{"compound": "monoclinic HfO2", "space_group": "P21/c, no. 14", "system": "Sn_Hf-Y_Hf pair, charge +1, spin 1, about C1 symmetry, nucleus: O with 1 Sn at 2.01 Å, 1 Hf at 2.10 Å, 1 O at 2.25 Å and 1 Y at 2.38 Å, 3.02 Å from the atom with the most spin", "method": "r2SCAN on HSE06 geometries", "remark": "in a test radical the isotropic part was over 25% off the all-electron value", "¹⁷O Fermi contact term [MHz]": -27.7, "axial component of the ¹⁷O hyperfine tensor, (A∥ − A_iso)/2 [MHz]": -26.8}